Relaxed structures from a DFT study of As on W's site in free-standing monolayer 2H-WS2

They can include metastable forms and reference structures, such as a clean host or a free molecule. Learned potentials proposed many of the starting structures, and made any amorphous part.

A slab (AsS72W35, charge -1), relaxed in r2SCAN+rVV10:
108
Lattice="19.0199 0 0 -9.5099 16.4717 0 0 0 19" pbc="T T F"
S 3.175 1.832 7.941
S 6.348 1.832 7.939
S 9.513 1.832 7.938
S 12.678 1.828 7.939
S -0.038 1.984 7.936
S 1.596 4.623 7.93
S 4.761 4.58 7.939
S 7.929 4.577 7.937
S 11.096 4.576 7.938
S 14.264 4.579 7.939
S -1.598 4.656 7.926
S -3.172 7.342 7.932
S 0.004 7.348 7.933
S 3.174 7.333 7.934
S 6.343 7.322 7.938
S 9.512 7.321 7.938
S 12.68 7.32 7.937
S -4.737 10.053 7.932
S -1.577 10.07 7.932
S 1.582 10.069 7.933
S 4.742 10.056 7.933
S 7.923 10.064 7.939
S 11.098 10.062 7.94
S -6.277 12.76 7.926
S -3.144 12.801 7.934
S 0.002 12.807 7.933
S 3.149 12.798 7.933
S 6.294 12.776 7.93
S -7.81 15.447 7.936
S -4.707 15.541 7.93
S 1.571 15.55 7.933
S 4.701 15.533 7.93
S -1.572 15.553 7.934
S 15.859 1.82 7.959
S 9.506 12.822 7.958
S 7.859 15.518 7.991
As 0.383 0.219 9.501
W 4.762 2.749 9.5
W 7.93 2.747 9.5
W 11.096 2.746 9.5
W 14.267 2.743 9.5
W 1.609 2.818 9.5
W -1.618 2.857 9.5
W -3.178 5.529 9.5
W 0.003 5.532 9.5
W 3.178 5.514 9.5
W 6.345 5.493 9.5
W 9.512 5.491 9.5
W 12.68 5.492 9.5
W -4.751 8.238 9.5
W 1.589 8.249 9.5
W 4.753 8.236 9.5
W 7.927 8.235 9.5
W 11.097 8.234 9.5
W -1.584 8.251 9.5
W -6.311 10.954 9.5
W -3.156 10.974 9.5
W 0.002 10.982 9.5
W 3.16 10.973 9.5
W 6.317 10.961 9.5
W 9.509 10.982 9.5
W -7.847 13.641 9.5
W -4.717 13.708 9.5
W -1.571 13.722 9.5
W 1.574 13.72 9.5
W 4.72 13.706 9.5
W 7.858 13.695 9.501
W 6.279 16.426 9.501
W -6.264 16.455 9.5
W -3.145 16.466 9.5
W 0 16.469 9.5
W 3.141 16.461 9.5
S 15.859 1.821 11.041
S 9.507 12.821 11.043
S 7.859 15.518 11.01
S 3.175 1.833 11.06
S 6.348 1.832 11.061
S 9.513 1.832 11.062
S 12.678 1.828 11.061
S -0.038 1.984 11.065
S 1.596 4.623 11.07
S 4.761 4.58 11.061
S 7.929 4.577 11.062
S 11.096 4.576 11.062
S 14.264 4.579 11.06
S -1.598 4.657 11.074
S -3.172 7.343 11.068
S 0.004 7.348 11.066
S 3.173 7.333 11.066
S 6.343 7.322 11.062
S 9.512 7.321 11.062
S 12.68 7.32 11.062
S -4.737 10.053 11.068
S -1.577 10.07 11.067
S 1.582 10.069 11.067
S 4.742 10.056 11.067
S 7.923 10.064 11.061
S 11.099 10.062 11.06
S -6.277 12.76 11.074
S -3.144 12.8 11.066
S 0.001 12.806 11.067
S 3.148 12.798 11.067
S 6.294 12.775 11.071
S -7.81 15.446 11.066
S -4.707 15.541 11.07
S 1.57 15.55 11.067
S 4.701 15.533 11.071
S -1.572 15.552 11.066

A slab (AsS72W35, charge -1, net moment 2 μB), relaxed in r2SCAN+rVV10:
108
Lattice="19.0199 0 0 -9.5099 16.4717 0 0 0 19" pbc="T T F"
S 3.177 1.834 7.935
S 6.349 1.833 7.937
S 9.514 1.833 7.936
S 12.683 1.83 7.938
S -0.03 1.98 7.899
S -1.591 4.648 7.92
S 1.596 4.612 7.935
S 4.762 4.581 7.937
S 7.931 4.578 7.935
S 11.099 4.577 7.937
S 14.268 4.576 7.937
S -3.17 7.338 7.933
S 0.005 7.345 7.931
S 3.173 7.331 7.931
S 6.345 7.322 7.936
S 9.513 7.323 7.937
S 12.681 7.321 7.935
S -4.74 10.057 7.933
S -1.579 10.069 7.931
S 1.581 10.067 7.931
S 4.743 10.055 7.932
S 7.927 10.068 7.938
S 11.097 10.068 7.937
S -6.28 12.769 7.92
S -3.146 12.802 7.931
S 0 12.807 7.931
S 3.146 12.797 7.931
S 6.29 12.775 7.927
S -7.809 15.455 7.899
S -4.717 15.547 7.935
S 4.7 15.53 7.927
S 7.816 15.493 7.936
S -1.574 15.554 7.932
S 1.57 15.551 7.933
S 15.87 1.811 7.963
S 9.503 12.838 7.963
W 9.509 -0.001 9.498
As 0.349 0.199 9.504
W 4.763 2.749 9.498
W 7.931 2.749 9.498
W 11.098 2.746 9.498
W 14.271 2.743 9.499
W 1.612 2.795 9.499
W -1.594 2.856 9.499
W -3.174 5.519 9.498
W 0.002 5.528 9.498
W 3.179 5.512 9.498
W 6.347 5.493 9.498
W 9.514 5.492 9.498
W 12.684 5.492 9.498
W -4.751 8.237 9.498
W -1.582 8.249 9.498
W 1.589 8.246 9.498
W 4.754 8.234 9.498
W 7.927 8.238 9.498
W 11.099 8.237 9.498
W -6.316 10.963 9.499
W -3.157 10.976 9.498
W 0.001 10.981 9.498
W 3.159 10.972 9.498
W 6.32 10.961 9.499
W 9.511 10.986 9.499
W -7.833 13.662 9.499
W -4.721 13.709 9.499
W -1.573 13.724 9.498
W 1.572 13.72 9.498
W 4.718 13.704 9.499
W 7.841 13.692 9.5
W 6.27 16.416 9.499
W -6.282 16.469 9.499
W -3.146 16.468 9.498
W 3.144 16.463 9.499
S 15.87 1.811 11.035
S 9.504 12.837 11.035
S 3.178 1.834 11.062
S 6.349 1.833 11.059
S 9.514 1.833 11.06
S 12.682 1.83 11.059
S -0.029 1.981 11.1
S -1.591 4.648 11.077
S 1.597 4.613 11.062
S 4.762 4.581 11.059
S 7.931 4.578 11.061
S 11.099 4.577 11.059
S 14.268 4.577 11.06
S -3.17 7.338 11.064
S 0.005 7.345 11.065
S 3.173 7.331 11.064
S 6.345 7.322 11.06
S 9.513 7.323 11.059
S 12.682 7.321 11.061
S -4.739 10.056 11.064
S -1.579 10.069 11.065
S 1.581 10.067 11.065
S 4.743 10.055 11.064
S 7.926 10.067 11.059
S 11.098 10.067 11.06
S -6.279 12.769 11.078
S -3.146 12.802 11.065
S -0.001 12.806 11.065
S 3.145 12.796 11.066
S 6.289 12.774 11.071
S -7.807 15.455 11.101
S -4.716 15.547 11.063
S 4.699 15.53 11.071
S 7.815 15.492 11.064
S -1.574 15.554 11.065
S 1.57 15.551 11.064

A slab (AsS72W35, charge -1), relaxed in HSE06:
108
Lattice="18.9535 0 0 -9.4768 16.4142 0 0 0 19" pbc="T T F"
S 3.164 1.827 7.945
S 6.325 1.825 7.944
S 9.478 1.825 7.942
S 12.631 1.822 7.944
S -1.593 4.638 7.93
S 1.589 4.606 7.934
S 4.743 4.565 7.944
S 7.899 4.56 7.942
S 11.056 4.56 7.942
S 14.212 4.564 7.944
S -3.161 7.317 7.936
S 0.003 7.321 7.938
S 3.161 7.307 7.938
S 6.319 7.296 7.942
S 9.477 7.294 7.942
S 12.635 7.294 7.942
S -4.721 10.018 7.936
S -1.573 10.035 7.937
S 1.576 10.034 7.937
S 4.725 10.021 7.937
S 7.893 10.027 7.944
S 11.059 10.026 7.944
S -6.257 12.715 7.931
S 6.272 12.731 7.934
S -3.135 12.756 7.939
S 0.001 12.762 7.937
S 3.138 12.754 7.938
S -4.694 15.487 7.934
S -1.568 15.498 7.938
S 1.564 15.495 7.938
S 4.684 15.479 7.934
S 15.8 1.817 7.962
S -0.037 1.968 7.951
S 9.474 12.773 7.962
S -7.791 15.398 7.951
S 7.837 15.467 8.004
As 0.332 0.191 9.5
W 4.745 2.739 9.5
W 7.901 2.737 9.5
W 11.055 2.737 9.5
W 14.214 2.734 9.5
W -1.614 2.845 9.5
W 1.607 2.806 9.5
W -3.168 5.51 9.5
W 0.002 5.511 9.5
W 3.164 5.495 9.5
W 6.322 5.474 9.5
W 9.477 5.471 9.5
W 12.634 5.473 9.5
W -4.736 8.209 9.5
W -1.579 8.222 9.5
W 1.582 8.22 9.5
W 4.736 8.207 9.5
W 7.898 8.205 9.5
W 11.057 8.204 9.5
W -6.289 10.916 9.5
W -3.146 10.935 9.5
W 0.001 10.943 9.5
W 3.148 10.935 9.5
W 6.294 10.922 9.5
W 9.475 10.942 9.5
W -7.821 13.593 9.5
W 7.832 13.642 9.5
W -4.704 13.66 9.5
W -1.567 13.674 9.5
W 1.568 13.672 9.5
W 4.704 13.658 9.5
W -6.243 16.403 9.5
W -3.136 16.407 9.5
W -0.001 16.411 9.5
W 3.13 16.404 9.5
W 6.254 16.374 9.5
S 15.799 1.817 11.038
S -0.037 1.968 11.05
S 9.474 12.773 11.038
S -7.791 15.398 11.05
S 7.837 15.467 10.996
S 3.165 1.827 11.055
S 6.325 1.825 11.056
S 9.478 1.825 11.057
S 12.631 1.822 11.056
S -1.593 4.639 11.069
S 1.589 4.606 11.066
S 4.743 4.565 11.056
S 7.899 4.56 11.058
S 11.056 4.56 11.057
S 14.212 4.564 11.056
S -3.161 7.317 11.063
S 0.003 7.321 11.061
S 3.161 7.307 11.062
S 6.319 7.296 11.057
S 9.477 7.294 11.057
S 12.635 7.294 11.058
S -4.721 10.018 11.063
S -1.573 10.035 11.063
S 1.576 10.034 11.062
S 4.725 10.021 11.062
S 7.893 10.027 11.056
S 11.059 10.025 11.056
S -6.257 12.715 11.07
S 6.271 12.731 11.066
S -3.135 12.756 11.061
S 0.001 12.762 11.062
S 3.138 12.754 11.062
S -4.694 15.487 11.066
S -1.568 15.498 11.061
S 1.564 15.495 11.062
S 4.684 15.479 11.066

A slab (AsS72W35, charge -1, net moment 2 μB), relaxed in HSE06:
108
Lattice="18.9535 0 0 -9.4768 16.4142 0 0 0 19" pbc="T T F"
S 3.167 1.829 7.94
S 6.326 1.826 7.942
S 9.479 1.826 7.941
S 12.636 1.823 7.942
S -0.028 1.971 7.905
S -1.587 4.63 7.926
S 1.59 4.594 7.94
S 4.744 4.565 7.942
S 7.902 4.562 7.94
S 11.058 4.56 7.942
S 14.216 4.56 7.942
S -3.16 7.312 7.938
S 0.003 7.318 7.936
S 3.16 7.304 7.937
S 6.321 7.296 7.941
S 9.479 7.296 7.942
S 12.636 7.295 7.941
S -4.725 10.021 7.938
S -1.575 10.033 7.936
S 1.574 10.031 7.937
S 4.725 10.019 7.938
S 7.897 10.031 7.942
S 11.057 10.031 7.942
S -6.26 12.725 7.925
S 6.265 12.729 7.932
S -3.138 12.758 7.936
S -0.003 12.761 7.937
S 3.133 12.751 7.936
S -7.783 15.404 7.905
S 7.785 15.437 7.94
S -4.703 15.493 7.94
S -1.571 15.499 7.937
S 1.562 15.496 7.938
S 4.68 15.475 7.932
S 15.812 1.804 7.968
S 9.469 12.791 7.968
W 3.215 0 9.499
W 9.473 -0.001 9.499
As 0.327 0.187 9.504
W 4.746 2.74 9.498
W 7.903 2.739 9.498
W 11.057 2.736 9.499
W 14.218 2.734 9.499
W -1.588 2.844 9.499
W 1.608 2.784 9.499
W -3.165 5.5 9.499
W 0.001 5.507 9.499
W 3.167 5.492 9.498
W 6.324 5.474 9.498
W 9.479 5.473 9.499
W 12.637 5.473 9.499
W -4.736 8.208 9.499
W -1.578 8.22 9.499
W 1.581 8.217 9.499
W 4.736 8.205 9.499
W 7.898 8.208 9.499
W 11.058 8.208 9.499
W -6.296 10.924 9.499
W -3.147 10.937 9.499
W -0.001 10.942 9.499
W 3.146 10.933 9.499
W 6.296 10.922 9.499
W 9.476 10.946 9.499
W -7.807 13.617 9.499
W 7.812 13.641 9.499
W -4.707 13.661 9.499
W -1.57 13.675 9.499
W 1.565 13.672 9.499
W 4.699 13.656 9.499
W -3.137 16.41 9.498
W 3.13 16.406 9.499
W 6.243 16.36 9.499
S 15.812 1.805 11.03
S 9.469 12.791 11.03
S 3.168 1.829 11.058
S 6.326 1.826 11.055
S 9.479 1.826 11.056
S 12.636 1.823 11.055
S -0.029 1.974 11.095
S -1.587 4.631 11.072
S 1.59 4.595 11.058
S 4.744 4.565 11.055
S 7.902 4.562 11.057
S 11.058 4.56 11.056
S 14.216 4.56 11.055
S -3.16 7.312 11.06
S 0.003 7.318 11.061
S 3.16 7.304 11.06
S 6.321 7.296 11.056
S 9.478 7.296 11.056
S 12.636 7.295 11.057
S -4.725 10.021 11.06
S -1.575 10.033 11.061
S 1.574 10.031 11.061
S 4.725 10.019 11.06
S 7.897 10.031 11.055
S 11.057 10.031 11.055
S -6.26 12.725 11.072
S 6.265 12.729 11.066
S -3.138 12.758 11.061
S -0.003 12.761 11.061
S 3.133 12.751 11.062
S -7.781 15.403 11.095
S 7.786 15.438 11.057
S -4.702 15.493 11.058
S -1.571 15.499 11.06
S 1.562 15.496 11.06
S 4.68 15.475 11.066

A slab (AsS72W35, charge -2, net moment 1 μB), relaxed in r2SCAN+rVV10:
108
Lattice="19.0199 0 0 -9.5099 16.4717 0 0 0 19" pbc="T T F"
S 3.166 1.827 7.944
S 6.343 1.83 7.94
S 9.512 1.83 7.939
S 12.679 1.828 7.941
S -0.026 1.977 7.906
S -1.593 4.64 7.925
S 1.592 4.618 7.933
S 4.757 4.578 7.94
S 7.927 4.576 7.939
S 11.097 4.576 7.94
S 14.267 4.579 7.941
S -3.17 7.338 7.935
S 0.003 7.345 7.934
S 3.171 7.333 7.935
S 6.341 7.321 7.939
S 9.512 7.322 7.939
S 12.682 7.321 7.939
S -4.74 10.058 7.934
S -1.578 10.07 7.934
S 1.582 10.069 7.934
S 4.744 10.059 7.934
S 7.922 10.065 7.94
S 11.099 10.065 7.941
S -6.289 12.774 7.925
S -3.147 12.801 7.934
S 0.002 12.806 7.934
S 3.152 12.8 7.934
S 6.303 12.785 7.932
S -7.809 15.462 7.905
S -4.714 15.541 7.932
S 1.575 15.549 7.934
S 4.714 15.537 7.931
S -1.573 15.551 7.935
S 15.857 1.82 7.957
S 9.505 12.82 7.955
S 7.855 15.516 7.961
As 0.324 0.187 9.5
W 4.756 2.746 9.5
W 7.928 2.746 9.5
W 11.096 2.745 9.5
W 14.267 2.743 9.501
W -1.618 2.842 9.5
W 1.6 2.809 9.5
W -3.171 5.522 9.501
W 0.001 5.528 9.501
W 3.174 5.513 9.5
W 6.342 5.492 9.5
W 9.512 5.491 9.5
W 12.682 5.492 9.501
W -4.75 8.239 9.501
W 1.587 8.249 9.5
W 4.752 8.237 9.5
W 7.925 8.236 9.5
W 11.098 8.236 9.501
W -1.583 8.25 9.501
W -6.313 10.965 9.501
W -3.157 10.975 9.501
W 0.002 10.982 9.5
W 3.16 10.975 9.5
W 6.318 10.967 9.5
W 9.509 10.983 9.501
W -7.861 13.651 9.5
W -4.722 13.709 9.5
W -1.572 13.721 9.5
W 1.575 13.72 9.5
W 4.725 13.709 9.5
W 7.873 13.694 9.501
W 6.286 16.439 9.5
W -6.275 16.451 9.5
W -3.147 16.463 9.5
W 0.001 16.468 9.5
W 3.148 16.459 9.5
S 15.857 1.82 11.045
S 9.505 12.82 11.046
S 7.854 15.515 11.041
S 3.167 1.827 11.056
S 6.343 1.83 11.06
S 9.512 1.83 11.062
S 12.679 1.828 11.06
S -0.026 1.976 11.094
S -1.592 4.64 11.077
S 1.592 4.617 11.068
S 4.757 4.578 11.061
S 7.927 4.576 11.062
S 11.097 4.576 11.061
S 14.267 4.579 11.061
S -3.17 7.338 11.067
S 0.003 7.345 11.067
S 3.171 7.333 11.066
S 6.341 7.321 11.062
S 9.511 7.322 11.061
S 12.681 7.321 11.062
S -4.74 10.058 11.067
S -1.578 10.07 11.067
S 1.582 10.069 11.067
S 4.744 10.059 11.066
S 7.922 10.065 11.06
S 11.099 10.065 11.06
S -6.289 12.774 11.076
S -3.147 12.801 11.067
S 0.002 12.806 11.067
S 3.152 12.8 11.067
S 6.303 12.784 11.069
S -7.81 15.463 11.095
S -4.714 15.541 11.068
S 1.574 15.549 11.066
S 4.713 15.537 11.07
S -1.573 15.551 11.066

A slab (AsS72W35, charge -2, net moment 1 μB), relaxed in HSE06:
108
Lattice="18.9535 0 0 -9.4768 16.4142 0 0 0 19" pbc="T T F"
S 3.159 1.823 7.948
S 6.322 1.823 7.944
S 9.478 1.823 7.943
S 12.633 1.821 7.944
S -0.021 1.959 7.918
S -1.587 4.619 7.93
S 1.586 4.599 7.937
S 4.74 4.563 7.944
S 7.899 4.56 7.943
S 11.057 4.56 7.943
S 14.216 4.563 7.945
S -3.159 7.311 7.938
S 0.002 7.317 7.938
S 3.159 7.306 7.939
S 6.318 7.296 7.943
S 9.478 7.296 7.943
S 12.637 7.296 7.943
S -4.724 10.023 7.938
S -1.574 10.034 7.938
S 1.575 10.033 7.938
S 4.726 10.024 7.938
S 7.893 10.029 7.944
S 11.06 10.029 7.945
S -6.271 12.731 7.93
S 6.281 12.739 7.935
S -3.139 12.757 7.938
S 0 12.762 7.938
S 3.141 12.756 7.938
S -7.79 15.416 7.916
S -4.701 15.489 7.937
S -1.57 15.497 7.939
S 1.567 15.495 7.938
S 4.696 15.484 7.935
S 15.798 1.815 7.959
S 9.471 12.773 7.959
S 7.829 15.462 7.968
As 0.27 0.155 9.5
W 4.741 2.737 9.5
W 7.9 2.736 9.5
W 11.055 2.736 9.5
W 14.215 2.734 9.5
W -1.612 2.825 9.5
W 1.601 2.797 9.5
W -3.16 5.501 9.5
W 0.001 5.505 9.5
W 3.162 5.493 9.5
W 6.32 5.473 9.5
W 9.478 5.472 9.5
W 12.636 5.473 9.5
W -4.734 8.209 9.5
W -1.579 8.22 9.5
W 1.58 8.219 9.5
W 4.735 8.208 9.5
W 7.897 8.206 9.5
W 11.058 8.206 9.5
W -6.293 10.927 9.5
W -3.147 10.937 9.5
W 0 10.943 9.5
W 3.148 10.937 9.5
W 6.295 10.928 9.5
W 9.475 10.943 9.5
W -7.837 13.606 9.5
W 7.846 13.642 9.5
W -4.709 13.662 9.5
W -1.569 13.673 9.5
W 1.569 13.672 9.5
W 4.709 13.661 9.5
W -6.255 16.402 9.5
W -3.138 16.406 9.5
W -0.001 16.41 9.5
W 3.135 16.402 9.5
W 6.261 16.387 9.5
S 15.798 1.815 11.04
S 9.471 12.773 11.04
S 7.829 15.462 11.031
S 3.159 1.824 11.052
S 6.322 1.823 11.055
S 9.478 1.823 11.056
S 12.633 1.821 11.055
S -0.021 1.96 11.083
S -1.587 4.619 11.07
S 1.586 4.599 11.063
S 4.74 4.563 11.055
S 7.899 4.56 11.057
S 11.057 4.56 11.056
S 14.216 4.563 11.055
S -3.159 7.311 11.061
S 0.002 7.317 11.061
S 3.159 7.307 11.06
S 6.318 7.296 11.056
S 9.478 7.296 11.056
S 12.637 7.296 11.057
S -4.724 10.023 11.061
S -1.574 10.034 11.062
S 1.575 10.034 11.061
S 4.726 10.024 11.061
S 7.893 10.029 11.055
S 11.06 10.029 11.055
S -6.271 12.73 11.069
S 6.281 12.74 11.064
S -3.139 12.757 11.061
S 0 12.762 11.061
S 3.141 12.756 11.061
S -7.79 15.415 11.084
S -4.701 15.488 11.063
S -1.569 15.497 11.06
S 1.568 15.495 11.061
S 4.696 15.484 11.064

A slab (AsS72W35, charge +1), relaxed in rev-vdW-DF2:
108
Lattice="19.0394 0 0 -9.5197 16.4886 0 0 0 19" pbc="T T F"
S 6.35 1.836 7.924
S 9.52 1.834 7.921
S 12.689 1.836 7.924
S 4.764 4.578 7.925
S 7.934 4.58 7.924
S 11.106 4.58 7.924
S 14.276 4.578 7.925
S -1.598 4.668 7.905
S 1.598 4.668 7.905
S -3.181 7.35 7.921
S 6.35 7.325 7.922
S 9.52 7.321 7.922
S 12.689 7.325 7.922
S 0 7.363 7.92
S 3.181 7.35 7.921
S -4.753 10.068 7.918
S -1.584 10.082 7.918
S 1.584 10.082 7.918
S 4.753 10.068 7.918
S 7.93 10.063 7.924
S 11.109 10.063 7.924
S -6.318 12.791 7.922
S -3.151 12.807 7.919
S 0 12.818 7.918
S 3.151 12.807 7.919
S 6.318 12.791 7.922
S 9.52 12.801 7.917
S -7.768 15.531 7.918
S -4.67 15.537 7.905
S 4.67 15.537 7.905
S 7.768 15.531 7.918
S -1.567 15.567 7.921
S 1.567 15.567 7.921
S 3.137 1.824 7.956
S 15.902 1.824 7.956
S 0 1.977 7.954
W 9.52 0.002 9.5
W 4.756 2.744 9.5
W 7.936 2.748 9.5
W 11.103 2.748 9.5
W 14.283 2.744 9.5
W -1.571 2.881 9.5
W 1.571 2.881 9.5
W -3.187 5.526 9.5
W 0 5.543 9.5
W 3.187 5.526 9.5
W 6.347 5.497 9.5
W 9.52 5.494 9.5
W 12.692 5.497 9.5
W 4.765 8.247 9.5
W 7.935 8.235 9.5
W 11.104 8.235 9.5
W 14.274 8.247 9.5
W -1.591 8.263 9.5
W 1.591 8.263 9.5
W -6.332 10.97 9.5
W -3.167 10.984 9.5
W 0 10.993 9.5
W 3.167 10.984 9.5
W 6.332 10.97 9.5
W 9.52 10.975 9.5
W -4.724 13.72 9.5
W -1.574 13.733 9.5
W 1.573 13.733 9.5
W 4.724 13.72 9.5
W 7.91 13.678 9.5
W 11.13 13.677 9.5
As 9.52 16.08 9.5
W -6.222 16.423 9.5
W 6.222 16.423 9.5
W -3.14 16.487 9.5
W 3.14 16.487 9.5
S 3.137 1.824 11.043
S 15.902 1.824 11.043
S 0 1.977 11.047
S 6.35 1.836 11.076
S 9.52 1.834 11.079
S 12.69 1.836 11.076
S 4.764 4.578 11.075
S 7.934 4.58 11.076
S 11.106 4.58 11.076
S 14.276 4.578 11.075
S -1.598 4.668 11.095
S 1.598 4.668 11.095
S 6.35 7.325 11.078
S 9.52 7.321 11.078
S 12.689 7.325 11.078
S -3.181 7.35 11.079
S 0 7.362 11.08
S 3.181 7.35 11.079
S -4.753 10.068 11.082
S -1.584 10.082 11.082
S 1.584 10.082 11.082
S 4.753 10.068 11.082
S 7.93 10.063 11.076
S 11.109 10.063 11.076
S -6.318 12.791 11.078
S -3.151 12.807 11.081
S 0 12.818 11.082
S 3.151 12.807 11.081
S 6.318 12.791 11.078
S 9.52 12.801 11.083
S -7.768 15.531 11.081
S -4.67 15.537 11.095
S 4.67 15.537 11.095
S 7.768 15.531 11.081
S -1.567 15.567 11.08
S 1.567 15.567 11.08

A slab (AsS72W35, net moment 1 μB), relaxed in rev-vdW-DF2:
108
Lattice="19.0394 0 0 -9.5197 16.4886 0 0 0 19" pbc="T T F"
S 6.351 1.834 7.925
S 9.52 1.834 7.922
S 12.689 1.834 7.925
S 4.761 4.582 7.925
S 7.934 4.58 7.924
S 11.105 4.58 7.924
S 14.278 4.581 7.925
S -1.596 4.655 7.91
S 1.596 4.654 7.91
S -3.178 7.348 7.92
S 3.178 7.348 7.92
S 6.348 7.325 7.923
S 9.52 7.324 7.923
S 12.691 7.325 7.923
S 0 7.359 7.919
S -4.752 10.068 7.919
S -1.583 10.08 7.918
S 1.584 10.08 7.919
S 4.752 10.069 7.919
S 7.931 10.067 7.925
S 11.108 10.066 7.925
S -6.314 12.791 7.92
S -3.151 12.808 7.919
S 0 12.818 7.918
S 3.152 12.808 7.92
S 6.314 12.792 7.92
S 9.52 12.811 7.923
S -7.772 15.526 7.918
S -4.676 15.54 7.909
S 4.675 15.541 7.909
S 7.771 15.527 7.919
S -1.567 15.566 7.919
S 1.566 15.566 7.92
S 3.152 1.825 7.952
S 15.888 1.825 7.952
S 0 1.945 7.966
W 9.52 0 9.499
W 4.758 2.747 9.499
W 7.935 2.748 9.499
W 11.104 2.748 9.5
W 14.281 2.747 9.5
W -1.575 2.854 9.5
W 1.575 2.853 9.5
W -3.183 5.527 9.5
W 0 5.542 9.499
W 3.183 5.528 9.499
W 6.347 5.496 9.499
W 9.52 5.495 9.5
W 12.692 5.496 9.5
W -4.762 8.247 9.499
W 4.762 8.247 9.5
W 7.934 8.237 9.5
W 11.106 8.237 9.5
W -1.589 8.26 9.499
W 1.589 8.26 9.499
W -6.331 10.972 9.5
W -3.165 10.983 9.499
W 0 10.993 9.499
W 3.166 10.984 9.5
W 6.331 10.973 9.5
W 9.52 10.981 9.5
W -7.897 13.679 9.501
W -4.724 13.719 9.5
W -1.574 13.734 9.499
W 1.574 13.734 9.5
W 4.725 13.72 9.5
W 7.898 13.68 9.501
As 9.521 16.086 9.501
W -6.229 16.439 9.5
W 6.228 16.439 9.5
W -3.137 16.483 9.499
W 3.136 16.483 9.5
S 3.152 1.825 11.047
S 15.888 1.825 11.048
S 0 1.946 11.035
S 6.351 1.834 11.074
S 9.519 1.834 11.077
S 12.689 1.834 11.075
S 4.761 4.582 11.074
S 7.934 4.58 11.074
S 11.105 4.58 11.075
S 14.278 4.582 11.074
S -1.596 4.655 11.089
S 1.596 4.654 11.088
S -3.178 7.348 11.079
S 3.178 7.348 11.079
S 6.348 7.325 11.076
S 9.52 7.324 11.076
S 12.691 7.325 11.076
S 0 7.359 11.079
S -4.751 10.068 11.08
S -1.583 10.08 11.08
S 1.583 10.08 11.08
S 4.752 10.068 11.08
S 7.931 10.066 11.075
S 11.109 10.066 11.075
S -6.313 12.791 11.08
S -3.151 12.808 11.079
S 0 12.818 11.08
S 3.151 12.808 11.08
S 6.314 12.792 11.08
S 9.52 12.81 11.079
S -7.771 15.527 11.082
S -4.676 15.541 11.09
S 4.675 15.541 11.091
S 7.771 15.528 11.082
S -1.567 15.566 11.079
S 1.566 15.566 11.08

A slab (AsS72W35, charge -1), relaxed in rev-vdW-DF2:
108
Lattice="19.0394 0 0 -9.5197 16.4886 0 0 0 19" pbc="T T F"
S 3.174 1.832 7.93
S 6.352 1.833 7.927
S 9.521 1.832 7.925
S 12.689 1.83 7.926
S 15.873 1.824 7.946
S -0.036 1.994 7.92
S 1.596 4.631 7.917
S 4.763 4.584 7.927
S 7.934 4.581 7.925
S 11.105 4.58 7.925
S 14.276 4.584 7.927
S -1.602 4.66 7.914
S -3.177 7.349 7.919
S 3.175 7.342 7.921
S 6.347 7.329 7.925
S 9.519 7.327 7.925
S 12.691 7.327 7.924
S 0.002 7.356 7.92
S -4.743 10.063 7.919
S -1.58 10.08 7.919
S 1.582 10.08 7.92
S 4.746 10.067 7.92
S 7.929 10.074 7.927
S 11.108 10.071 7.927
S -6.285 12.772 7.914
S -3.148 12.813 7.921
S 0.001 12.819 7.92
S 3.151 12.811 7.92
S 6.299 12.788 7.917
S 9.517 12.833 7.945
S -7.81 15.461 7.919
S 4.704 15.549 7.916
S -4.711 15.555 7.917
S -1.574 15.567 7.921
S 1.571 15.565 7.92
S 7.866 15.534 7.981
As 0.343 0.197 9.501
W 7.936 2.749 9.5
W 11.106 2.748 9.5
W 14.279 2.746 9.5
W 1.61 2.825 9.5
W 4.764 2.751 9.5
W -1.62 2.858 9.5
W -3.184 5.534 9.5
W 0.001 5.538 9.5
W 3.179 5.521 9.5
W 6.349 5.498 9.5
W 9.52 5.496 9.5
W 12.691 5.498 9.5
W -4.758 8.246 9.5
W 4.756 8.245 9.5
W 7.933 8.243 9.5
W 11.107 8.241 9.5
W -1.587 8.259 9.5
W 1.589 8.258 9.5
W -6.319 10.964 9.5
W -3.161 10.984 9.5
W 0 10.993 9.5
W 3.162 10.985 9.5
W 6.322 10.972 9.5
W 9.518 10.992 9.5
W -7.857 13.656 9.5
W -4.723 13.721 9.5
W -1.574 13.735 9.5
W 1.575 13.734 9.5
W 4.724 13.72 9.5
W 7.865 13.706 9.5
W 6.283 16.445 9.501
W -6.268 16.47 9.5
W -3.149 16.481 9.5
W -0.001 16.485 9.5
W 3.143 16.478 9.5
S 7.867 15.534 11.02
S 3.174 1.832 11.07
S 6.352 1.833 11.073
S 9.521 1.833 11.074
S 12.689 1.83 11.074
S 15.873 1.825 11.055
S -0.036 1.995 11.082
S 1.596 4.631 11.083
S 4.763 4.585 11.073
S 7.934 4.581 11.075
S 11.105 4.58 11.074
S 14.276 4.584 11.073
S -1.602 4.661 11.086
S -3.177 7.35 11.08
S 3.175 7.342 11.079
S 6.347 7.329 11.074
S 9.519 7.327 11.074
S 12.692 7.327 11.075
S 0.002 7.356 11.079
S -4.743 10.063 11.081
S -1.58 10.08 11.08
S 1.582 10.08 11.08
S 4.746 10.067 11.08
S 7.929 10.074 11.074
S 11.108 10.071 11.073
S -6.285 12.772 11.086
S -3.148 12.812 11.079
S 0.001 12.819 11.08
S 3.151 12.811 11.08
S 6.299 12.788 11.084
S 9.517 12.832 11.056
S -7.81 15.461 11.082
S 4.704 15.549 11.084
S -4.711 15.555 11.084
S -1.574 15.567 11.079
S 1.571 15.565 11.08
